crystal; symmetry; case; theory; result; experiment
beta-gallium(III) oxide; -; +1.5% (010) biaxial strain; vdW-DF-cx; calculated direct band gap 1.853 eV; unstrained Ga2O3 (β, C2/m): smallest direct gap = 4.9 eV (ARPES)
FrSr2F5; I4/mmm; -; DFT (PBEsol); V/N 20.2 A^3/atom; -
VMoGe4; Cmmm; -; HISS; electronic DOS in a window of about ±0.2 eV centered on the Fermi energy 0.300 states/eV per atom; -
Li2AgF3; Immm; -; r²SCAN+SOC; CBM effective mass 0.70 mₑ; -